{"formula": "3 Re atoms clustered on an α-cristobalite SiO₂(101) surface having 4.9 single surface hydroxyls (one OH per Si) per nm²", "xc": "r2SCAN+rVV10", "remark": "this method missed its lab check; reactions weren't searched for, so a lower one may exist", "energy of a form that breaks surface bonds, relative to the lowest intact form [eV]": -2.21}
{"formula": "supported Mg_5 cluster on bare RuO₂(110)", "xc": "PBEsol", "remark": "the slab's magnetism may be an artefact; the same calculation in r2SCAN+rVV10 missed its lab check; reactions weren't searched for, so a lower one may exist", "energy of a form that breaks surface bonds, relative to the lowest intact form [eV]": -0.93}
{"formula": "a 5-atom Pd cluster on monolayer 1T-PtSe2", "xc": "r2SCAN+rVV10", "remark": "this method missed its lab check; reactions weren't searched for, so a lower one may exist", "energy of a form that breaks surface bonds, relative to the lowest intact form [eV]": -1.92}
{"formula": "4-atom Ni cluster on TiN(111) terminated by a complete NH layer at the positions of the next N layer", "xc": "r2SCAN+rVV10", "remark": "an idealized termination; this method missed its lab check; reactions weren't searched for, so a lower one may exist", "energy of a form that breaks surface bonds, relative to the lowest intact form [eV]": -0.50}
{"formula": "2-atom rhenium cluster on the bare (001) face of β-Mo₂N", "xc": "PBEsol", "remark": "the same calculation in r2SCAN+rVV10 missed its lab check; reactions weren't searched for, so a lower one may exist", "energy of a form that breaks surface bonds, relative to the lowest intact form [eV]": -1.47}
{"formula": "supported Fe_2 cluster on bare GaAs(110)", "xc": "r2SCAN+rVV10", "remark": "this method missed its lab check; reactions weren't searched for, so a lower one may exist", "energy of a form that breaks surface bonds, relative to the lowest intact form [eV]": -0.58}
{"formula": "a 3-atom Pt cluster on hydroxylated monoclinic HfO2(-111), with 2.3 terminal OH and 2.3 bridging OH per nm²", "xc": "r2SCAN+rVV10", "remark": "this method missed its lab check; reactions weren't searched for, so a lower one may exist", "energy of a form that breaks surface bonds, relative to the lowest intact form [eV]": 0.05}
{"formula": "a 2-atom Rh cluster on θ-TaN(0001), with a full layer of NH in the places of the next N", "xc": "PBEsol", "remark": "an idealized termination; the same calculation in r2SCAN+rVV10 missed its lab check; reactions weren't searched for, so a lower one may exist", "energy of a form that breaks surface bonds, relative to the lowest intact form [eV]": -1.60}
{"formula": "cluster of 4 rhenium atoms on the otherwise adsorbate-free (110) face of rutile TiO₂", "xc": "r2SCAN+rVV10", "remark": "depends on the slab's thickness; this method missed its lab check; reactions weren't searched for, so a lower one may exist", "energy of a form that breaks surface bonds, relative to the lowest intact form [eV]": -0.11}
{"formula": "Ti_6/β-Si₃N₄(101̄0) with surface NH₂ and NH densities of 4.5 and 4.5 nm⁻², respectively", "xc": "r2SCAN+rVV10", "remark": "this method missed its lab check; reactions weren't searched for, so a lower one may exist", "energy of a form that breaks surface bonds, relative to the lowest intact form [eV]": -3.71}